First-principles data

1. hydrogen interstitial in low-density a-InGaZnO$_4$ with a density of 5.53 g cm⁻³, 168-atom cell, configuration 6: HISS + transition-state theory with r²SCAN prefactors (remark: a learned potential made the glass; the activation energy is too high, to judge by measurements) log10 of the defect's diffusivity in cm²/s (charge +1, at 100 °C) -20.0
2. amorphous Ga$_2$O$_3$ containing an H_i defect, 180-atom cell, configuration 5: HSE06 + transition-state theory with r²SCAN prefactors (remark: a learned potential made the glass; the activation energy is too high, to judge by measurements) log10 of the defect's diffusivity in cm²/s (at 100 °C, Fermi level at the conduction band minimum, with trapping at charge -1) -23.8, log10 of the defect's diffusivity in cm²/s (at 200 °C, Fermi level at the conduction band minimum, with trapping at charge -1) -18.9, log10 of the defect's diffusivity in cm²/s (at 300 °C, Fermi level at the conduction band minimum, with trapping at charge -1) -15.7, log10 of the defect's diffusivity in cm²/s (at 400 °C, Fermi level at the conduction band minimum, with trapping at charge -1) -13.5
3. H interstitial in 3:1:2 (In:W:Zn) amorphous In-W-Zn oxide, 155-atom cell, configuration 5: HSE06 + transition-state theory with r²SCAN prefactors (remark: a learned potential made the glass; the activation energy is too high, to judge by measurements on In-Ga-Zn oxides) log10 of the defect's diffusivity in cm²/s (at 100 °C, Fermi level at the conduction band minimum, with trapping at charge -1) -28.9, log10 of the defect's diffusivity in cm²/s (at 200 °C, Fermi level at the conduction band minimum, with trapping at charge -1) -23.1, log10 of the defect's diffusivity in cm²/s (at 300 °C, Fermi level at the conduction band minimum, with trapping at charge -1) -19.2, log10 of the defect's diffusivity in cm²/s (at 400 °C, Fermi level at the conduction band minimum, with trapping at charge -1) -16.5